- gas-phase dissociative electron attachment e⁻ + SnMe3(SiMe3) → SnMe2(SiMe3)⁻ + CH3: B2GP-PLYP-D3(BJ)//ωB97X-D3(BJ) (remark: not checked against measurements) minimum energy thermochemically required for the reaction at 0 K 1.19 eV
- alpha-quartz germanium dioxide in P3121, no. 152, B on the Ge site (B_Ge), charge 0, spin 1/2, about C1 symmetry, nucleus: B with 3 O at 1.37 to 1.38 Å, part of the defect, 2.53 Å from the atom with the most spin: DD-PBE0 on HSE06 geometries isotropic component of the boron-11 hyperfine interaction -0.15 MHz, ¹¹B anisotropic hyperfine constant b (A∥ = a + 2b) 1.29 MHz, nuclear quadrupole coupling constant of ¹¹B 3.44 MHz, spin density integrated over the atom's Voronoi cell -0.002 electrons
- thermal ALD of Mo3Si on Si-terminated Mo3Si(110) from MoBr4, then Si2Cl6, then H2, doses: 10 Pa for 2 s then 100 Pa for 10 s then 100 Pa for 10 s, with 5 s purges: a mean-field microkinetic model on r²SCAN+rVV10//rev-vdW-DF2 (worse than guessing on published processes) (remark: this model missed its lab check; growth from the precursor alone may be false; no growth of Mo3Si; that may be false, as this functional puts deposition too far uphill; not yet steady) net Mo growth per cycle at 100 °C 0.00 atoms/nm², net Si growth per cycle at 100 °C 0.00 atoms/nm²
- gaseous SiCl, name: chlorosilylidyne radical: B2GP-PLYP-D3(BJ)//ωB97X-D3(BJ) (remark: not checked against measurements) vertical ionization energy 7.39 eV, vertical electron affinity (VEA) 0.99 eV, vertical electron detachment energy of the anion 1.31 eV
- orthorhombic Al-Re compound Al6Re in Cmcm, no. 63, randomly located rhenium vacancy defects (V_Re), 6.1 per 100 lattice sites, or 43% of the Re sites: r²SCAN on PBEsol geometries (remark: the perfect host distorts too) rough proportion of the projected density of states (PDOS) at the Fermi energy due to aluminum 60 %, rough proportion of the projected density of states (PDOS) at the Fermi energy due to rhenium 40 %
- ligand substitution in aqueous medium ([Ti(OH)4(H2O)2] + C2H2O4 ⇄ [Ti(C2O4)(OH)2(H2O)2] + 2 H2O), ligand, in any protonation state: oxalate: DLPNO-CCSD(T)/CBS//B3LYP-D4 plus ωB97M-V/SMD solvation with no outer waters (remark: not checked against measurements, and ωB97M-V/SMD's mean absolute error on binding constants is 8.1 log units) log10 equilibrium constant (25 °C) 15.8
- gas-phase reaction Al(CH3CH(CH2)CH3)I2 → Al(CH3CH(CH2)CH3)I + I: r²SCAN+rVV10//PBE0-D3(BJ) (remark: not checked against measurements) ΔrH(298 K) 331.6 kJ/mol
- short-circuited TaN(111)/Al0.67Sc0.33N(0001)/TaN(111) capacitor with a wurtzite film and Ta-terminated electrodes, 8 cation planes thick, ordered alloy with zigzag chains of the rarer cation, rock-salt TaN strained to fit the film, abrupt single-domain model: RPBE on r²SCAN+rVV10 geometries (remark: not checked against measurements; the electrode is strained by up to 5.4%; a band edge is near the Fermi level in r2SCAN+rVV10, so carriers may spill into the film) electric field across the film thickness (negative when opposing the polarisation) -3.9 MV/cm